Computed values

Crystal & Space group & System & Functional & Result \\
\hline
ordered Hg0.75Zn0.25Te(100) & No. 121 & 16.0 Å thick film & r2SCAN & mean nearest-neighbour distance 2.784 Å; vertical distance between the film's topmost and bottommost nuclei 16.56 Å; shortest interatomic distance d_min 2.651 Å \\
NaAlI4 & I-4 & (100) surface, 14.3 Å film & HSE06 & mean nearest-neighbour distance 2.640 Å; vertical distance between the film's topmost and bottommost nuclei 13.62 Å; shortest interatomic distance d_min 2.521 Å \\
lithium lead oxide (Li2PbO3) & - & thin (010)-oriented layer, ~14 Å thick, outermost Pb replaced by Zr & PBEsol & mean nearest-neighbour distance 2.023 Å; geometric thickness (center to center of the outermost atoms) 12.65 Å; separation between a replacement atom and the closest atom in the rest of the thin film 1.961 Å \\
half-Heusler NiScSb(110) & - & 8.5 Å thick film & r2SCAN & mean nearest-neighbour distance 2.530 Å; vertical distance between the film's topmost and bottommost nuclei 6.731 Å; shortest interatomic distance d_min 2.422 Å \\
intermetallic BaCa2Sn(001) & No. 63 & 13.5 Å thick film & r2SCAN & mean nearest-neighbour distance 3.377 Å; vertical distance between the film's topmost and bottommost nuclei 12.53 Å; shortest interatomic distance d_min 3.191 Å \\
MnCoGe & P63/mmc & (11-20) surface, 8.0 Å film & PBEsol & mean nearest-neighbour distance 2.390 Å; vertical distance between the film's topmost and bottommost nuclei 6.383 Å; shortest interatomic distance d_min 2.287 Å \\
rubidium silver niobium sulfide (Rb2AgNbS4) & No. 70 & (010) slab, 6.8 Å thick film & HSE06 & mean nearest-neighbour distance 2.549 Å; vertical distance between the film's topmost and bottommost nuclei 5.279 Å; shortest interatomic distance d_min 2.262 Å \\
zirconium platinum gallium antimonide (Zr2Pt2GaSb) & No. 122 & (110) slab, 8.8 Å thick film & r2SCAN & mean nearest-neighbour distance 2.625 Å; vertical distance between the film's topmost and bottommost nuclei 7.133 Å; shortest interatomic distance d_min 2.576 Å \\
indium gallium phosphide (In5GaP6) & No. 5 & (100) slab, 18.5 Å thick film & HSE06 & mean nearest-neighbour distance 2.475 Å; vertical distance between the film's topmost and bottommost nuclei 17.00 Å; shortest interatomic distance d_min 2.376 Å \\
intermetallic Pt5Cu6Zn(001) & No. 71 & 11.4 Å thick film & r2SCAN & mean nearest-neighbour distance 2.591 Å; vertical distance between the film's topmost and bottommost nuclei 9.528 Å; shortest interatomic distance d_min 2.551 Å \\
strontium indium oxide (Sr3InO) & No. 194 & (11-20) slab, 10.9 Å thick film & r2SCAN & mean nearest-neighbour distance 2.735 Å; vertical distance between the film's topmost and bottommost nuclei 10.76 Å; shortest interatomic distance d_min 2.503 Å \\
intermetallic Y2Hf2Ir3(10-11) & No. 166 & 3.9 Å thick film & r2SCAN & mean nearest-neighbour distance 2.610 Å; vertical distance between the film's topmost and bottommost nuclei 2.942 Å; shortest interatomic distance d_min 2.522 Å \\
MnAlB & C2/m & (010) surface, 5.8 Å film & r2SCAN & mean nearest-neighbour distance 1.971 Å; vertical distance between the film's topmost and bottommost nuclei 4.712 Å; shortest interatomic distance d_min 1.613 Å \\
Rb2CuVS4 & Fddd & (010) surface, 16.6 Å film & HSE06 & mean nearest-neighbour distance 2.453 Å; vertical distance between the film's topmost and bottommost nuclei 15.71 Å; shortest interatomic distance d_min 2.127 Å \\
AgBS2 & - & thin (100)-oriented layer, ca. 13 Å thick, in the ordered crystal's own setting, outermost S sites occupied by Te & PBEsol & mean nearest-neighbour distance 2.006 Å; geometric thickness (center to center of the outermost atoms) 12.33 Å; separation between a replacement atom and the closest atom in the rest of the thin film 2.146 Å \\
W2NbS3Te3 & No. 8 & two-dimensional structure, 1L & r2SCAN+rVV10 & mean nearest-neighbour distance 2.507 Å; geometric thickness (center to center of the outermost atoms) 3.846 Å; lattice parameter a 3.418 Å; b-axis length 17.66 Å \\